First-principles data

- MnAu2Ga [Pmmm], neutral Ga-on-Mn antisite defect (Ga_Mn), 32-atom cell: PBEsol+DMFT maximum long-time d-shell magnetic moment in the paramagnetic phase 3.770 Bohr magnetons, largest instantaneous d-electron local moment 3.867 Bohr magnetons
- V3Ru2Fe2, (0001) film, about 12 Å thick (on the ordered crystal's own axes), with Co for the outermost Fe: PBEsol+DMFT maximum long-time d-shell magnetic moment in the paramagnetic phase 0.941 Bohr magnetons, largest instantaneous d-electron local moment 2.021 Bohr magnetons, quasi-particle mass in units of the bare band mass 1.611
- Ba2ZrTiO6 [P4mm], substitutional Sb impurity at the Ti site (Sb_Ti), 1 in 4: PBEsol+DMFT maximum long-time d-shell magnetic moment in the paramagnetic phase 0.951 Bohr magnetons, largest instantaneous d-electron local moment 1.377 Bohr magnetons
- DyCo2Ge2 [I4/mmm], (100) surface, 3.9 Å film: PBEsol+DMFT maximum long-time d-shell magnetic moment in the paramagnetic phase 0.311 Bohr magnetons, largest instantaneous d-electron local moment 1.431 Bohr magnetons, quasi-particle mass in units of the bare band mass 1.423
- Fe3In [P63/mmc], (10-10) surface, 9.3 Å film: PBEsol+DMFT maximum long-time d-shell magnetic moment in the paramagnetic phase 2.393 Bohr magnetons, largest instantaneous d-electron local moment 2.666 Bohr magnetons
- Cu3Au-type VIr3, substitutional As impurity at the Ir site (As_Ir), 16.7% As: PBEsol+DMFT maximum long-time d-shell magnetic moment in the paramagnetic phase 0.615 Bohr magnetons, largest instantaneous d-electron local moment 1.900 Bohr magnetons
- NbB2 [P-3m1], Se substituting for B, 1 in 36: PBEsol+DMFT maximum long-time d-shell magnetic moment in the paramagnetic phase 0.102 Bohr magnetons, largest instantaneous d-electron local moment 1.692 Bohr magnetons
- Ag3MnF7, (010) film, about 11 Å thick (on the ordered crystal's own axes), with Na for the outermost Ag: PBEsol+DMFT maximum long-time d-shell magnetic moment in the paramagnetic phase 2.954 Bohr magnetons, largest instantaneous d-electron local moment 3.077 Bohr magnetons
- CoNi2, (001) film, about 12 Å thick ({111} on the underlying cubic axes): PBEsol+DMFT maximum long-time d-shell magnetic moment in the paramagnetic phase 1.449 Bohr magnetons, largest instantaneous d-electron local moment 1.816 Bohr magnetons, quasi-particle mass in units of the bare band mass 2.917
- CrTi3TaC5 [R3m], substitutional Hf impurity at the Ti site (Hf_Ti) (site 3 of 3), 1 in 12: PBEsol+DMFT maximum long-time d-shell magnetic moment in the paramagnetic phase 1.449 Bohr magnetons, largest instantaneous d-electron local moment 2.308 Bohr magnetons
- Ti4CoBi2 [I4/mcm], (101) surface, 4.4 Å film: PBEsol+DMFT maximum long-time d-shell magnetic moment in the paramagnetic phase 0.460 Bohr magnetons, largest instantaneous d-electron local moment 1.709 Bohr magnetons
- 3R-MoS2 [R3m], Rh substituting for Mo, 14.3% Rh: PBEsol+DMFT maximum long-time d-shell magnetic moment in the paramagnetic phase 0.159 Bohr magnetons, largest instantaneous d-electron local moment 1.742 Bohr magnetons
- scheelite-type ScVO4 [I41/a], substitutional Ni impurity at the vanadium site (Ni_V), 1 in 4: PBEsol+DMFT maximum long-time d-shell magnetic moment in the paramagnetic phase 0.688 Bohr magnetons, largest instantaneous d-electron local moment 1.417 Bohr magnetons
- CaYNi2As2 [P-3m1]: PBEsol+DMFT maximum long-time d-shell magnetic moment in the paramagnetic phase 0.055 Bohr magnetons, largest instantaneous d-electron local moment 0.944 Bohr magnetons
- cubic BaMoO3, substitutional Te impurity at the Mo site (Te_Mo), 25% Te: PBEsol+DMFT maximum long-time d-shell magnetic moment in the paramagnetic phase 1.034 Bohr magnetons, largest instantaneous d-electron local moment 1.938 Bohr magnetons
- γ-GaSe, substitutional Mo impurity at the Ga site (Mo_Ga) (site 2 of 2), 1 in 14: PBEsol+DMFT maximum long-time d-shell magnetic moment in the paramagnetic phase 2.665 Bohr magnetons, largest instantaneous d-electron local moment 2.979 Bohr magnetons
- spinel Ni2GeO4, substitutional Pb impurity at the Ge site (Pb_Ge), 1 in 4: PBEsol+DMFT maximum long-time d-shell magnetic moment in the paramagnetic phase 1.867 Bohr magnetons, largest instantaneous d-electron local moment 1.904 Bohr magnetons
- LaYRhCu [F-43m], (110) surface, 9.9 Å film: PBEsol+DMFT maximum long-time d-shell magnetic moment in the paramagnetic phase 0.026 Bohr magnetons, largest instantaneous d-electron local moment 1.202 Bohr magnetons, quasi-particle mass in units of the bare band mass 1.016
- wolframite-type NiMoO4, substitutional La impurity at the Mo site (La_Mo), 1 in 4: PBEsol+DMFT (remark: not the ground state) maximum long-time d-shell magnetic moment in the paramagnetic phase 1.805 Bohr magnetons, largest instantaneous d-electron local moment 1.867 Bohr magnetons
- rhombohedral perovskite LaNiO3, substitutional Be impurity at the Ni site (Be_Ni), 12.5% Be: PBEsol+DMFT (remark: doubtful: the result may owe much to the strain of another method's geometry) maximum long-time d-shell magnetic moment in the paramagnetic phase 1.508 Bohr magnetons, largest instantaneous d-electron local moment 1.694 Bohr magnetons
- NiBiSe [P213], (001) surface, 9.2 Å film: PBEsol+DMFT maximum long-time d-shell magnetic moment in the paramagnetic phase 0.278 Bohr magnetons, largest instantaneous d-electron local moment 1.022 Bohr magnetons, quasi-particle mass in units of the bare band mass 1.471
- MnNi5 [P-62m], (10-10) surface, 3.7 Å film: PBEsol+DMFT maximum long-time d-shell magnetic moment in the paramagnetic phase 3.654 Bohr magnetons, largest instantaneous d-electron local moment 3.778 Bohr magnetons
- Fe3GaGe2 [P6/mmm], neutral Ge vacancy (V_Ge), 36-atom cell: PBEsol+DMFT maximum long-time d-shell magnetic moment in the paramagnetic phase 1.578 Bohr magnetons, largest instantaneous d-electron local moment 2.208 Bohr magnetons
- NbFe4B2, (100) film, about 8 Å thick (on the ordered crystal's own axes): PBEsol+DMFT maximum long-time d-shell magnetic moment in the paramagnetic phase 1.955 Bohr magnetons, largest instantaneous d-electron local moment 2.426 Bohr magnetons